* Zr4CN (I-4m2, no. 119): PET-OMAD-S (machine-learned potential) ΔH_f -1.05 eV atom⁻¹
* HfAgIn (P63/mmc, no. 194): r²SCAN+SOC ΔH_f -0.11 eV atom⁻¹
* PtAl3 (P63/mmc): HSE06 ΔH_f -0.59 eV atom⁻¹
* BaSrPdPtH8 (Cm, no. 8): RPA@r²SCAN ΔH_f -0.47 eV atom⁻¹
* CsMgZn3As3 (Pmm2, no. 25): SG4 ΔH_f -0.34 eV atom⁻¹
* Pb2SeS (C2/m, no. 12): PET-OMAD-S (machine-learned potential) ΔH_f -0.54 eV atom⁻¹
* MgCd3Hg2Te6 (P3m1, no. 156): PBEsol ΔH_f -0.37 eV atom⁻¹
* Cd3SnTe4 (I-42m, no. 121): PET-OMat-S (machine-learned potential) ΔH_f -0.35 eV atom⁻¹
* Ag2FeBr4 (Cmmm, no. 65): HSE06 ΔH_f -0.75 eV atom⁻¹
* half-Heusler NbIrGe: RPA@r²SCAN ΔH_f -0.63 eV atom⁻¹
* KSbTe2 (R-3m, no. 166): PBEsol ΔH_f -0.50 eV atom⁻¹
* TaNiAl (P-6m2, no. 187): PBEsol ΔH_f -0.30 eV atom⁻¹
* Sr3Cu2Mg2P4 (P-3m1, no. 164): PBEsol ΔH_f -0.90 eV atom⁻¹
* RbKIn2PbSn (Imm2): PBEsol ΔH_f -0.22 eV atom⁻¹
* CsNaMg2P2 (P4mm): LDA+SOC ΔH_f -0.64 eV atom⁻¹
* HfFeGa5 (P4/mmm, no. 123): PBEsol ΔH_f -0.37 eV atom⁻¹
* BaCaZn (P4/nmm, no. 129): PET-OMAD-S (machine-learned potential) ΔH_f -0.11 eV atom⁻¹
* TaHf2MoCo2 (Fmm2): SevenNet-l3i5 (machine-learned potential) ΔH_f -0.27 eV atom⁻¹
* SrThF6 (R-3, no. 148): revTPSS (remark: doubtful: it includes the strain energy of another functional's geometry) ΔH_f -3.98 eV atom⁻¹
* Ag8SnGe3 (P1, no. 1): SevenNet-l3i5 (machine-learned potential) ΔH_f 0.09 eV atom⁻¹
* TiRhCu2 (P4/nmm, no. 129): PBEsol ΔH_f -0.32 eV atom⁻¹
* Sc2RuPt (P4/mmm, no. 123): vdW-DF-cx ΔH_f -1.01 eV atom⁻¹
* BaCa (P63/mmc, no. 194): MS-B86bl ΔH_f 0.05 eV atom⁻¹
* CoRh2Pt (I-4m2, no. 119): RPA@PBEsol (remark: doubtful: it includes the strain energy of another functional's geometry) ΔH_f -0.04 eV atom⁻¹